Calculations on Zn$_{2}$In$_{2}$S$_{5}$ (P6$_{3}$mc, No. 186) with HSE06 with spin–orbit coupling yield an intrinsic electron or hole concentration at 600 K of 8.1e+15 per cm³ and an intrinsic electron or hole concentration at 900 K of 2.3e+17 per cm³.
With r²SCAN, we obtain for Be$_{2}$PN$_{3}$ (Cmc2$_{1}$, No. 36) a Fröhlich coupling constant α for electrons of 0.900, an electron polaron binding energy E$_{p}$ of 119 meV, an electron effective mass including polaronic renormalisation of 0.68 m_0, an α$_{h}$ of 1.21, a polaron binding energy E$_{p}$ (holes) of 160 meV and a hole polaron effective mass of 1.3 m_0.
Calculations on holes in Pd$_{3}$TlH (Pm$\bar{3}$m, No. 221) with r2SCAN with spin–orbit coupling (remark: The undoped crystal's own electrons and holes change the coefficient by 10 μV/K or more up to 10²¹ per cm³ at 300 K, up to 10²¹ at 600 K and up to 10²¹ at 900 K, and the second set's often at heavier doping and lower temperature too. Those values hang on the overlap, and on giving electrons and holes the same relaxation time. r2SCAN can close a real gap. HSE06 gives these bands no gap) yield a Seebeck coefficient at 300 K and a carrier concentration of 1e+18 cm⁻³ of 9 μV/K, a Seebeck coefficient at 300 K and a carrier concentration of 1e+19 cm⁻³ of 9 μV/K, a Seebeck coefficient at 300 K and a carrier concentration of 1e+20 cm⁻³ of 9 μV/K and a Seebeck coefficient at 300 K and a carrier concentration of 1e+21 cm⁻³ of 9 μV/K.
With r²SCAN, we obtain for AgZnRhF$_{6}$ (P$\bar{3}$1c, No. 163) (at 300 K) a median phonon MFP for thermal transport of 7.3 nm, a median group velocity of heat-carrying phonons of 1.7 km/s and a median relaxation time τ of the heat carriers of 4.2 ps.
With r²SCAN, we obtain for KErP$_{2}$S$_{7}$ (P2$_{1}$/c, No. 14) a frequency ω of the strongest infrared-active mode of 469 cm-1, a band strength A of the most intense IR absorption of 442 km/mol, a total infrared absorption intensity of 3102 km/mol and a maximum polar-mode LO frequency ω$_{LO}$ of 641 cm-1.
With r²SCAN, we obtain for ScZr$_{2}$ (Cmcm, No. 63) (remark: without LO-TO splitting) a highest optical phonon frequency at Γ of 212 cm-1.
With r2SCAN with spin–orbit coupling, we obtain for BaSrAuSb (F$\bar{4}$3m, No. 216) (remark: The undoped crystal's own electrons and holes change the coefficient by 10 μV/K or more up to 10¹⁹ per cm³ at 900 K, and the second set's often at heavier doping and lower temperature too. Those values hang on the gap, and on giving electrons and holes the same relaxation time. r2SCAN usually makes a gap too narrow. HSE06 gives these bands a gap of 0.85 eV) an intrinsic electron or hole concentration at 600 K of 4.8e+16 per cm³ and an intrinsic electron or hole concentration at 900 K of 1.4e+18 per cm³.
Calculations on Cs$_{3}$ZnH$_{5}$ (I4/mcm, No. 140) with r²SCAN yield a mean force-constant self-term for Cs of 25 N/m, a mean force-constant self-term for Zn of 160 N/m and a mean force-constant self-term for H of 48 N/m.
Calculations on Cu3MoO3F3 (R3) with r²SCAN yield an atomic volume of 12 A^3/atom.
With r²SCAN, we obtain for SrSn4 (Cmcm) a percentage lattice strain Δa/a at 1% volume dilatation of 0.20, a relative change in lattice constant b (%) for a volume expansion of 1% of 0.37 and a percent change in lattice parameter c per 1% change in volume of 0.42.
Calculations on Ba$_{2}$Ir$_{3}$O$_{8}$ (C2/m, No. 12) with r²SCAN (remark: without LO-TO splitting) yield a highest optical phonon frequency at Γ of 645 cm-1.
With r²SCAN, we obtain for RbBS3 (P21/c) (at 300 K) a third-order anharmonic force in classically sampled thermal configurations as a percent of the harmonic force of 17, a percentage share of four-phonon interactions in the scattering of heat-conducting phonons of 15 and a coherence contribution to lattice thermal conductivity in percent of 14.
With r2SCAN with spin–orbit coupling, we obtain for electrons in tetragonal CsAuBr3 perovskite (I4/mmm) (remark: The undoped crystal's own electrons and holes change the coefficient by 10 μV/K or more up to 10¹⁹ per cm³ at 600 K and up to 10¹⁹ at 900 K, and the second set's often at heavier doping and lower temperature too. Those values hang on the gap, and on giving electrons and holes the same relaxation time. r2SCAN usually makes a gap too narrow. HSE06 gives these bands a gap of 0.72 eV) a Seebeck coefficient at 300 K and a carrier concentration of 1e+18 cm⁻³ of -494 μV/K, a Seebeck coefficient at 300 K and a carrier concentration of 1e+19 cm⁻³ of -296 μV/K, a Seebeck coefficient at 300 K and a carrier concentration of 1e+20 cm⁻³ of -107 μV/K and a Seebeck coefficient at 300 K and a carrier concentration of 1e+21 cm⁻³ of -16 μV/K.
Calculations on nickel disilicide (Cmce, No. 64) with r²SCAN (remark: without LO-TO splitting) yield a highest optical phonon frequency at Γ of 416 cm-1.
Calculations on Sn$_{3}$Te$_{2}$S (Immm, No. 71) with r2SCAN+rVV10 (remark: has imaginary modes; without LO-TO splitting) yield a highest optical phonon frequency at Γ of 156 cm-1.
Calculations on kieserite-type ZnSeO$_{4}$·H$_{2}$O with r²SCAN yield a mean force-constant self-term for Zn of 137 N/m, a mean force-constant self-term for H of 247 N/m, a mean force-constant self-term for Se of 945 N/m and a mean force-constant self-term for O of 325 N/m.
With HSE06, we obtain for NiSn2F6 (C2/c) an electronic part of the relative permittivity (ε$_{el}$) of 2.96, a refraction index of 1.72, a Δn of 0.051, a below-bandgap Fresnel reflectance of 0.070 and an electronic polarizability volume of 13.6 Å³ per formula unit.
Calculations on YSnF7 (P21) with r²SCAN yield a stiffness coefficient c$_{44}$ of 31.0 GPa, a stiffness coefficient c$_{55}$ of 27.5 GPa, a stiffness coefficient c$_{66}$ of 80.6 GPa, a stiffness coefficient c$_{15}$ of 12.7 GPa, a stiffness coefficient c$_{25}$ of 20.0 GPa and a stiffness coefficient c$_{35}$ of -3.9 GPa.
With r²SCAN, we obtain for aluminum orthoniobate (P2/c, No. 13) a mean force-constant self-term for Al of 269 N/m, a mean force-constant self-term for Nb of 506 N/m and a mean force-constant self-term for O of 254 N/m.
Calculations on Ge2B2O5 (P1) with r²SCAN yield a maximum longitudinal piezoelectric coefficient e$_{33}$* of 0.60 C m⁻², a max. longitudinal piezo coefficient d of 10.9 pC/N, a max. shear d coefficient of 19.9 pC/N, an abs(d$_{h}$) of 7.1 pC/N, a maximum longitudinal piezoelectric voltage coefficient of 104 mV m/N and a maximum k_t² of 4.2 %.
Calculations on ordered Hf$_{0.5}$Zr$_{0.5}$O$_{2}$ (P2$_{1}$/c, No. 14) with r²SCAN yield a one-dimensional r.m.s. amplitude of vibration of hafnium atoms at 0 K of 0.028 Å, a one-dimensional r.m.s. amplitude of vibration of zirconium atoms at 0 K of 0.034 Å and a one-dimensional r.m.s. amplitude of vibration of oxygen atoms at 0 K of 0.055 Å.
Calculations on RbDy$_{2}$CuSe$_{4}$ (Cmcm, No. 63) (at 300 K) with r2SCAN+rVV10 yield a lattice thermal conductivity of 2.2 W/(m K), an isotopically pure lattice thermal conductivity of 2.2 W/(m K), a lattice thermal conductivity of a polycrystal with 100 nm grains of 1.6 W/(m K), a phonon thermal diffusivity of 1.4 mm²/s, a C$_{V}$/V of 1.56 MJ/(m³ K) and a heat-capacity-weighted anharmonic linewidth-to-frequency ratio in percent of 2.0.
With r²SCAN, we obtain for α-AlF3 (R-3c) (at 600 K) a median phonon MFP for thermal transport of 4.5 nm, a median group velocity of heat-carrying phonons of 3.5 km/s and a median relaxation time τ of the heat carriers of 1.6 ps.
With r²SCAN, we obtain for Mn$_{3}$ZnC (Pm$\bar{3}$m, No. 221) a one-dimensional r.m.s. amplitude of vibration of manganese atoms at 0 K of 0.043 Å, a one-dimensional r.m.s. amplitude of vibration of zinc atoms at 0 K of 0.044 Å and a one-dimensional r.m.s. amplitude of vibration of carbon atoms at 0 K of 0.051 Å.